{"compound": "cubic BN (F-43m) with Mg on 6.25% of the B sites (5.3×10²¹ cm⁻³)", "system": "periodic array of neutral dopants, at the undoped r2SCAN lattice, site symmetry -43m", "method": "r²SCAN", "remark": "not checked against measurements", "mean nearest-neighbor distance of Mg [Å]": 1.823, "displacement of Mg from the lattice site [Å]": 0.00, "mean nearest-neighbor distance of the replaced atom in the undoped host [Å]": 1.563}